At the WC level, the O_i^{0} defect in ScNbO4 (P2_1) (24-atom cell, from the pure elements) (remark: doubtful: it includes the strain energy of another functional's geometry) shows a formation energy of -0.1 eV.